DFT-PBE gives ordered Ga0.5Al0.5As0.25P0.75 (#42) a calculated smallest valence-to-conduction band gap at the same k-point of 1.589 eV.
DFT-PBE gives ordered Cs0.5Li0.5Ta0.5Nb0.5O3 (#160) a calculated smallest valence-to-conduction band gap at the same k-point of 2.579 eV.